Simulation summary

PET-OMat-S (machine-learned potential) gives Al3V3P8 (R3) a second-order elastic constant C44 of 16.29 GPa.
SCAN predicts that trigonal CaSb₂Zn₂ (P3̄m1) has an average DOS within approximately ±0.2 eV of the Fermi level of 0.034 states/eV per atom.
PET-MAD-S 1.6 (machine-learned potential) gives Ag2GaAlS4 (Aem2) an atomic volume of 22 Å³ per atom.
MACE-MPA-0 (machine-learned potential) predicts that Ag2CoSn (Pm) (remark: without LO-TO splitting) has a highest-frequency Γ mode without LO–TO splitting of 177 cm-1.
MACE-MPA-0 (machine-learned potential) gives monoclinic AlCuNi (Cm) (ε_[001] = -2.4%, uniaxial) an atomic volume of 12 Å³ per atom.
PET-OMat-S (machine-learned potential) predicts that tetragonal Ag₃PTe₄ (I4̄2m) has a frequency of the lowest Γ-point optical mode (negative values denote imaginary frequencies) of 26.70 cm-1.
EAM (force field) gives Fe8Co7Ni (P4/mmm) (+0.5% biaxial strain in the (001) plane) a ΔE vs. the undeformed cell of 0.224 meV atom⁻¹ and a mean in-plane stress σ_∥ (positive = tensile) of 0.623 GPa.
MACE-MPA-0 (machine-learned potential) gives CsCl-type RbBr (Pm-3m) a total energy with respect to the NaCl-type structure of 53.34 meV atom⁻¹.